DFT results

trigonal indium gallium aluminum nitride InGaAlN3 [P3m1]
functional: DFT (PBEsol)
remark: without LO-TO splitting
top zone-centre optical mode: 741 cm^-1

Hf4Ru5In [P4/mmm]
functional: hybrid DFT (HSE06)
remark: without LO-TO splitting
top zone-centre optical mode: 235 cm^-1